First-principles data

We ran the Wannier-Mott model (on r²SCAN's masses and permittivity) on SSeZr (No. 156) (remark: by the Wannier-Mott model) and found that its computed exciton binding energy included in the optical gap is 0.05 eV.
We ran r²SCAN on Bi₂Ca₂OSr₂ (No. 139) and found that its D_calc is 5.70 g/cm³, its decomposition energy ΔE_d (compound minus competing phases) is -54 meV/atom and its cohesive energy (E_coh) is 3.94 eV atom⁻¹.
We ran r²SCAN on Al₂NNb₃(210) surface (No. 213) and found that its γ_surf is 2.4 J/m^2.
We ran anisotropic Eliashberg theory in PBEsol on CNb₂ (No. 164) and found that its superconducting transition temperature from anisotropic Eliashberg theory is 0.4 K.